{"formula": "reaction Al(CH3)2(Cp)* → Al(CH3)(Cp)* + CH3* on Al-terminated NiAl(100)", "xc": "harmonic transition-state theory on r2SCAN+rVV10//rev-vdW-DF2", "remark": "the same calculation in rev-vdW-DF2 missed its lab check on barriers; an adsorbate's ring lies on the surface, and has nearly left its metal", "log10 k_fwd (s⁻¹) at 200 °C": 8.1, "log10 k_fwd (s⁻¹) at 300 °C": 9.0, "log10 k_fwd (s⁻¹) at 400 °C": 9.6, "300 °C reverse rate constant per site at unit coverages, log10(k/s⁻¹)": 6.0}
{"formula": "surface reaction CH2C(O)CHCC* + O* ⟶ CHC(O)CHCC* + OH* on the Rh(100) slab", "xc": "harmonic transition-state theory on r2SCAN+rVV10//rev-vdW-DF2", "remark": "the same calculation in rev-vdW-DF2 missed its lab check on barriers; the barrier may be too low, as DFT didn't follow the whole path", "log10 of the forward rate constant in s⁻¹ at 200 °C, per site at unit coverages": -2.8, "log10 of the forward rate constant in s⁻¹ at 300 °C, per site at unit coverages": -0.2, "log10 of the forward rate constant in s⁻¹ at 400 °C, per site at unit coverages": 1.6, "300 °C reverse rate constant per site at unit coverages, log10(k/s⁻¹)": 3.2}
{"formula": "reaction Si3H8* + F* → SiH3SiH2SiH2* + HF* on Si-terminated PtSi(011) (axes b < a < c) precovered with 5.1 F per nm²", "case": "slab cell with a surface area of 1.58 nm²", "xc": "harmonic transition-state theory on r2SCAN+rVV10//rev-vdW-DF2", "remark": "the same calculation in rev-vdW-DF2 missed its lab check on clean surfaces' barriers; it may split as it lands; the surface itself rearranges", "log10 of the forward rate constant in s⁻¹ at 200 °C, per site at unit coverages": -9.6, "log10 of the forward rate constant in s⁻¹ at 300 °C, per site at unit coverages": -5.7, "log10 of the forward rate constant in s⁻¹ at 400 °C, per site at unit coverages": -2.9}
{"formula": "elementary step SiH3Br* → SiH3* + Br* on the Si-terminated ZrSi2(021) surface, axes c < a < b", "xc": "harmonic transition-state theory on rev-vdW-DF2", "remark": "this method missed its lab check on barriers", "log10 k_fwd (s⁻¹) at 200 °C": 11.0, "log10 k_fwd (s⁻¹) at 300 °C": 11.2, "log10 k_fwd (s⁻¹) at 400 °C": 11.3, "300 °C reverse rate constant per site at unit coverages, log10(k/s⁻¹)": -3.0, "common logarithm of the reaction probability per molecule striking the surface from the gas at 300 °C": -0.6}
{"formula": "surface reaction SiH2Cl2* → SiH2Cl* + Cl* on the (111) face of NiSi with mixed Ni–Si termination and 1.9 preadsorbed OCH(CH3)CH2N(CH3)2 per nm²", "case": "1.54 nm² cell, dmap: 1-dimethylamino-2-propoxide", "xc": "harmonic transition-state theory on rev-vdW-DF2", "remark": "this method missed its lab check on clean surfaces' barriers; an adsorbed state may be short-lived; only a state on top of the layer, and a chemisorbed one may have been missed; the layer has a lower arrangement that the search missed; the barrier may be too high, as the path starts above the reactants' lowest state; only an estimate, as no saddle converged", "log10 k_fwd (s⁻¹) at 200 °C": 6.8, "log10 k_fwd (s⁻¹) at 300 °C": 7.6, "log10 k_fwd (s⁻¹) at 400 °C": 8.3}
{"formula": "the reaction SiH2I2* → SiH2I* + I* on Si-terminated NbSi2(10-12) precovered with 7.8 CH3O per nm²", "case": "1.53 nm² cell", "xc": "harmonic transition-state theory on optB88-vdW//rev-vdW-DF2", "remark": "the same calculation in rev-vdW-DF2 missed its lab check on clean surfaces' barriers; the surface itself rearranges; it may split as it lands; the saddle has no imaginary mode on a rigid slab; the layer rearranges into a higher form than its reference, and a lower one may exist", "log10 k_fwd (s⁻¹) at 200 °C": -19.9, "log10 k_fwd (s⁻¹) at 300 °C": -14.5, "log10 k_fwd (s⁻¹) at 400 °C": -10.7}
{"formula": "*N2H4 → *NH2NH + *H on Ru(0001) predosed with fluorine to 11.8 atoms nm⁻²", "case": "slab cell with a surface area of 1.02 nm²", "xc": "harmonic transition-state theory on RPBE//rev-vdW-DF2", "remark": "the barrier may be too high, as the path starts above the reactants' lowest state", "log10 k_fwd (s⁻¹) at 200 °C": -9.9, "log10 k_fwd (s⁻¹) at 300 °C": -5.9, "log10 k_fwd (s⁻¹) at 400 °C": -3.0, "300 °C reverse rate constant per site at unit coverages, log10(k/s⁻¹)": 3.0}
{"formula": "loss of one H atom from adsorbed CH3CH(CH3)OH to the Mo(110) surface, leaving CH3CH(CH2)OH* and H*, at a CH2CHCHCH2 precoverage of 1.8 per nm²", "case": "slab cell with a surface area of 1.12 nm²", "xc": "harmonic transition-state theory on RPBE//rev-vdW-DF2", "remark": "the layer has a lower arrangement that the search missed; may be too fast, as any rise to the separated fragments isn't counted; the reactant is unbound in this method, so this means little", "log10 k_fwd (s⁻¹) at 200 °C": 4.8, "log10 k_fwd (s⁻¹) at 300 °C": 6.1, "log10 k_fwd (s⁻¹) at 400 °C": 7.0}
{"formula": "*HfNF3 + *H → *HfNF2 + *HF on the mixed Hf/N-terminated HfN(100) surface", "xc": "harmonic transition-state theory on optB88-vdW//rev-vdW-DF2", "remark": "the same calculation in rev-vdW-DF2 missed its lab check on barriers; a much lower path may exist; the saddle is mainly another motion than the bond's breaking; a reactant or product has no intact minimum", "log10 of the forward rate constant in s⁻¹ at 200 °C, per site at unit coverages": -23.6, "log10 of the forward rate constant in s⁻¹ at 300 °C, per site at unit coverages": -16.9, "log10 of the forward rate constant in s⁻¹ at 400 °C, per site at unit coverages": -12.2}
{"formula": "iodine transfer from adsorbed SiF2I to the Si-terminated HfSi(210) surface (b < c < a setting) to form adsorbed SiF2", "xc": "harmonic transition-state theory on r2SCAN+rVV10//rev-vdW-DF2", "remark": "the same calculation in rev-vdW-DF2 missed its lab check on barriers", "log10 k_fwd (s⁻¹) at 200 °C": 11.5, "log10 k_fwd (s⁻¹) at 300 °C": 11.7, "log10 k_fwd (s⁻¹) at 400 °C": 11.8, "300 °C reverse rate constant per site at unit coverages, log10(k/s⁻¹)": 11.9}
{"formula": "reaction Al(CH3CH(CH2)CH3)3* + Ni(tmeda)Cl2* → Al(CH3CH(CH2)CH3)3Cl* + Ni(tmeda)Cl* on Al-terminated Ni2Al3(10-11)", "case": "tmeda: tetramethylethylenediamine", "xc": "harmonic transition-state theory on optB88-vdW//rev-vdW-DF2", "remark": "the same calculation in rev-vdW-DF2 missed its lab check on barriers; the barrier may be far too high, as the path may not begin at the reactant's lowest pose; only an estimate, as no saddle converged", "log10 of the forward rate constant in s⁻¹ at 200 °C, per site at unit coverages": 10.4, "log10 of the forward rate constant in s⁻¹ at 300 °C, per site at unit coverages": 11.0, "log10 of the forward rate constant in s⁻¹ at 400 °C, per site at unit coverages": 11.4, "300 °C reverse rate constant per site at unit coverages, log10(k/s⁻¹)": 6.9}
{"formula": "elementary step CoH(PF3)4(ads) + H(ads) → Co(PF3)4(ads) + H2(ads) on CoSi(100) (Co/Si termination) precovered with 10.2 H atoms/nm²", "case": "slab cell with a surface area of 1.56 nm²", "xc": "harmonic transition-state theory on RPBE//rev-vdW-DF2", "remark": "may be too fast, as any rise to the separated fragments isn't counted", "log10 of the forward rate constant in s⁻¹ at 200 °C, per site at unit coverages": 4.5, "log10 of the forward rate constant in s⁻¹ at 300 °C, per site at unit coverages": 5.9, "log10 of the forward rate constant in s⁻¹ at 400 °C, per site at unit coverages": 6.9}